DFT results

When CaMn5Ir2 (Amm2) is calculated with LAK, the net magnetization is 2.62 Bohr magnetons per atom.